Computed values

compound, space group, case, theory, calculated E_g^dir [eV]
In2TeS, Pmn21, "(110) surface, 9.4 Å film", HSE06, 1.839
ordered Cd0.5Hg0.5S0.25Se0.75(11-20) slab, "P3m1, trigonal", 4.3-Å-thick slab, HISS, 2.920
TlAsF6, "R-3, rhombohedral", -, HSE06, 6.616
K3F2Br, "Immm, orthorhombic", -, GGA-PBEsol, 4.626